Simulation summary

Task: estimate the r2SCAN+rVV10 result for a surface Hf atom (bonded to 3 O and 3 F, and to As of the adsorbate; 2.7 Å below the adsorbate-free surface's top heavy atom) beside intact adsorbed AsH3 on a-HfO₂ (6.7 F/nm²) (surface coverage 0.84 nm⁻²) (remark: one small patch, and a learned potential made the glass; the surface is metastable, as it has a lower form; a bond of the surface opens).
Answer: min. Hf-O bond distance 1.95 Å, longest Hf–O bond length 2.03 Å, min. Hf-F bond distance 2.21 Å, longest Hf–F bond length 2.26 Å and Hf–As(ads) bond length 2.92 Å

Q: What does r2SCAN+rVV10 give for a Hf atom (bonded to 4 O, and to Ru of the surface) of intact adsorbed Hf(OtBu)4 on bare Ru(0001) (coverage 0.63 per nm²)?
A: The min. Hf-O bond distance is 1.94 Å, the longest Hf–O bond length is 2.17 Å, the hafnium–ruthenium bond distance to the surface is 2.59 Å and the vertical offset Δz from the highest non-H atom of the pre-adsorption surface is 2.4 Å.